Simulation summary

| Crystal | Space group | Theory | Heat of formation [eV atom⁻¹] |
|---|---|---|---|
| Mg$_{2}$Ga$_{9}$Sn | P4/mmm | r2SCAN meta-GGA | 0.05 |